DFT results

CGe2Si2 [R3m]; PET-OMAD-S (machine-learned potential); K0 99 GPa
ordered TiAsTe0.75Se0.25 [C2]; DFT-PBEsol (remark: doubtful: it relaxed to a cell whose proportions differ from the given one's by over 8%); K0 101 GPa
CuCoS2 [P21/m]; PET-OMat-S (machine-learned potential); K0 97 GPa
MgZr2Rh [P4mm]; PET-MAD-S 1.6 (machine-learned potential); K0 81 GPa
WRh2 [Immm]; HISS; K0 332 GPa
HfCuAl [P4/nmm]; DFT-HSE06; K0 117 GPa
YZrCu2Ge2 [P-6m2]; DFT-PBEsol; K0 115 GPa
HfNi4Pt [F-43m]; SevenNet-l3i5 (machine-learned potential); K0 200 GPa
LuCN2F [Cmcm]; DFT-PBEsol; K0 97 GPa
LiZnH3 [R-3c]; DFT-PBEsol; K0 28 GPa
MoSn2 [I4/mcm]; DFT-PBEsol; K0 131 GPa
Hf2Nb2Cu [I4/mmm]; DFT-PBEsol; K0 144 GPa
LiMg2NS [P4/mmm]; PET-OMat-S (machine-learned potential); K0 97 GPa
Sr3PbTe4 [P4/mmm]; SevenNet-0 (machine-learned potential); K0 31 GPa
VMoN2 [P312]; PET-OMat-S (machine-learned potential); K0 333 GPa
Ga4AlN4As [I-4m2]; MACE-MPA-0 (machine-learned potential) (remark: doubtful: it relaxed to a cell whose proportions differ from the given one's by over 8%); K0 104 GPa
HfNbVN3 [Cm]; PET-OMAD-S (machine-learned potential); K0 281 GPa
K2TlInCl8 [I-4]; DFT-PBEsol; K0 13 GPa
ordered Al0.5InGa0.5O3 [P-6m2]; DFT-PBEsol; K0 191 GPa
Cu3AsSe4 [P-43m]; HSEsol; K0 74 GPa
PdNiGaAl [P4mm]; DFT-HSE06; K0 165 GPa
CaInFeF6 [P312]; DFT-r2SCAN; K0 30 GPa
Li2CaI4 [C2/m]; DFT-PBEsol; K0 12 GPa
SrPdRuGe2 [I-4m2]; MACE-MPA-0 (machine-learned potential); K0 73 GPa
AuCuGa2O4 [P-6m2]; DFT-PBEsol; K0 172 GPa
La2AsTe [R3m]; SevenNet-0 (machine-learned potential); K0 50 GPa
TlZnF3 [Pm-3m]; DFT-PBEsol; K0 84 GPa
Sr3PdAs4 [Immm]; HSE12s; K0 54 GPa
NbAgCu4 [F-43m]; DFT-HSE06; K0 149 GPa
Sr4Ga6O12Te [I-43m]; LC-ωPBE; K0 84 GPa
CaLa2Zn [P4/mmm]; DFT-PBEsol; K0 27 GPa
Zr2PdSi2 [Immm]; DFT-PBEsol; K0 165 GPa